At the r²SCAN+rVV10 level, Sr3AlAs3 in Cmce (at 300 K) shows a lattice thermal conductivity along the a axis within a single 100 nm grain of 1.2 W/mK, a lattice thermal conductivity κL of an individual 100 nm crystallite along the b axis of 1.2 W/mK and an intragrain lattice thermal conductivity along c for a grain size of 100 nm of 1.4 W/mK.